At the r2SCAN level, MgHfIr₂(110) [Fm3̄m] shows a surface energy of 2.32 J/m².
At the r2SCAN+rVV10 level, Rh₄AgIn₅(121) [P4/m] shows a surface energy of 1.32 J/m².
According to r2SCAN, ThAuH(101) [Cmcm] has a surface energy of 1.24 J/m².
At the r2SCAN level, the (111) surface of Al2WO6 [Pnma] shows a surface energy of 1.18 J/m².
At the r2SCAN level, Y₁₂AgNb₃O₂₈(101) [P2] shows a surface energy of 0.99 J/m².
According to r2SCAN, the (102) surface of NiTlBi2 [Pnma] (no spin) has a surface energy of 0.20 J/m².
According to r2SCAN, the (110) surface of Ca2Th2Ge3 [I213] has a surface energy of 1.12 J/m².
According to r2SCAN, Cu₃TaSe₂S₂(010) [Pmn2₁] has a surface energy of 0.15 J/m².